Formula; Case; Theory; Remark; Result
SiHF(a) → SiH(a) + F(a) on the Mo(110) facet; -; harmonic transition-state theory on rev-vdW-DF2; this method missed its lab check on barriers; "log10 kf(200 °C) in s⁻¹ 2.6; log10 kf(300 °C) in s⁻¹ 4.3; log10 kf(400 °C) in s⁻¹ 5.5; log₁₀(k_−1/s⁻¹), reverse step, per site with θ = 1 for each reacting adsorbate, T = 300 °C 5.9"
the reaction H2O* + I* → HI* + OH* on Rh(111); -; harmonic transition-state theory on RPBE//rev-vdW-DF2; -; "log10 of the forward rate coefficient in s⁻¹ per surface site at 200 °C, for unit coverages of the reactants -9.2; log10 of the forward rate coefficient in s⁻¹ per surface site at 300 °C, for unit coverages of the reactants -5.6; log10 of the forward rate coefficient in s⁻¹ per surface site at 400 °C, for unit coverages of the reactants -3.1; log₁₀(k_−1/s⁻¹), reverse step, per site with θ = 1 for each reacting adsorbate, T = 300 °C 11.5"
N2H4* dissociation to 2 NH2* on Ru(10-11); -; harmonic transition-state theory on RPBE//rev-vdW-DF2; -; "log10 kf(200 °C) in s⁻¹ 9.4; log10 kf(300 °C) in s⁻¹ 10.0; log10 kf(400 °C) in s⁻¹ 10.5; log₁₀(k_−1/s⁻¹), reverse step, per site with θ = 1 for each reacting adsorbate, T = 300 °C -8.0; log10 of the reaction probability per gas-surface collision at 300 °C -0.1"
dissociation of adsorbed SiFN(CH3)2 into SiN(CH3)2* and F* on Si-terminated TaSi2(10-12); -; harmonic transition-state theory on rev-vdW-DF2; this method missed its lab check on barriers; "log10 kf(200 °C) in s⁻¹ 4.0; log10 kf(300 °C) in s⁻¹ 5.7; log10 kf(400 °C) in s⁻¹ 7.0; log₁₀(k_−1/s⁻¹), reverse step, per site with θ = 1 for each reacting adsorbate, T = 300 °C 6.1"
reaction Co(acac)3* → Co(acac)2* + acac* on Al/Co-terminated CoAl(110); acac: acetylacetonate; harmonic transition-state theory on r2SCAN+rVV10//rev-vdW-DF2; "the same calculation in rev-vdW-DF2 missed its lab check on barriers; the energy of spin polarization is rev-vdW-DF2's; may be too high, as its change with spin is borrowed; DFT didn't follow the whole path; the slab's lower magnetic state isn't used"; "log10 kf(200 °C) in s⁻¹ 6.8; log10 kf(300 °C) in s⁻¹ 8.0; log10 kf(400 °C) in s⁻¹ 8.9; log₁₀(k_−1/s⁻¹), reverse step, per site with θ = 1 for each reacting adsorbate, T = 300 °C -4.2; log10 of the reaction probability per gas-surface collision at 300 °C 0.0"
surface reaction CH2CH(O)CHCH(ads) + O(ads) → CH2CH(O)CHC(ads) + OH(ads) on Ir(111); -; harmonic transition-state theory on RPBE//rev-vdW-DF2; -; "log10 of the forward rate coefficient in s⁻¹ per surface site at 200 °C, for unit coverages of the reactants 1.6; log10 of the forward rate coefficient in s⁻¹ per surface site at 300 °C, for unit coverages of the reactants 3.6; log10 of the forward rate coefficient in s⁻¹ per surface site at 400 °C, for unit coverages of the reactants 5.1; log₁₀(k_−1/s⁻¹), reverse step, per site with θ = 1 for each reacting adsorbate, T = 300 °C 2.2"
cleavage of iodine from surface-bound TiI4, with TiI3 and I both staying adsorbed, on C54-TiSi2(111) terminated by silicon; -; harmonic transition-state theory on rev-vdW-DF2; "this method missed its lab check on barriers; the saddle has no imaginary mode on a rigid slab; the saddle is mainly another motion than the bond's breaking"; "log10 kf(200 °C) in s⁻¹ 11.9; log10 kf(300 °C) in s⁻¹ 12.0; log10 kf(400 °C) in s⁻¹ 12.0; log₁₀(k_−1/s⁻¹), reverse step, per site with θ = 1 for each reacting adsorbate, T = 300 °C 5.5; log10 of the reaction probability per gas-surface collision at 300 °C 0.0"
*Si3H8 → *SiH3SiH2SiH2 + *H on t-WSi2(112) (tetragonal phase, Si-terminated); -; harmonic transition-state theory on r2SCAN+rVV10//rev-vdW-DF2; the same calculation in rev-vdW-DF2 missed its lab check on barriers; "log10 kf(200 °C) in s⁻¹ 9.5; log10 kf(300 °C) in s⁻¹ 9.8; log10 kf(400 °C) in s⁻¹ 10.1; log₁₀(k_−1/s⁻¹), reverse step, per site with θ = 1 for each reacting adsorbate, T = 300 °C -1.9; log10 of the reaction probability per gas-surface collision at 300 °C -2.3"
the reaction TiH(NH)* → TiH* + NH* on N/Ti-terminated TiN(100); -; harmonic transition-state theory on rev-vdW-DF2; this method missed its lab check on barriers; "log10 kf(200 °C) in s⁻¹ -14.1; log10 kf(300 °C) in s⁻¹ -9.5; log10 kf(400 °C) in s⁻¹ -6.2; log₁₀(k_−1/s⁻¹), reverse step, per site with θ = 1 for each reacting adsorbate, T = 300 °C 11.1"
the reaction Al(CH3)3Cl* → Al(CH3)3* + Cl* on Al-terminated θ-CuAl2(001); -; harmonic transition-state theory on optB88-vdW//rev-vdW-DF2; "the same calculation in rev-vdW-DF2 missed its lab check on barriers; no saddle, as the path falls straight to the products"; "log10 kf(200 °C) in s⁻¹ 7.4; log10 kf(300 °C) in s⁻¹ 7.9; log10 kf(400 °C) in s⁻¹ 8.3; log₁₀(k_−1/s⁻¹), reverse step, per site with θ = 1 for each reacting adsorbate, T = 300 °C 6.4"
formation of adsorbed Cp and SiH2 from adsorbed cyclo[CH(SiH2)CHCHCHCH] on silicon-terminated hexagonal MoSi2(10-11); -; harmonic transition-state theory on rev-vdW-DF2; "this method missed its lab check on barriers; no saddle was found on the path"; "log10 kf(200 °C) in s⁻¹ 5.4; log10 kf(300 °C) in s⁻¹ 7.2; log10 kf(400 °C) in s⁻¹ 8.4; log₁₀(k_−1/s⁻¹), reverse step, per site with θ = 1 for each reacting adsorbate, T = 300 °C 8.2"
CH3NC(a) → CH2NC(a) + H(a) on the Ni(111) facet; -; harmonic transition-state theory on RPBE//rev-vdW-DF2; -; "log10 kf(200 °C) in s⁻¹ -4.0; log10 kf(300 °C) in s⁻¹ -1.4; log10 kf(400 °C) in s⁻¹ 0.5; log₁₀(k_−1/s⁻¹), reverse step, per site with θ = 1 for each reacting adsorbate, T = 300 °C 3.0"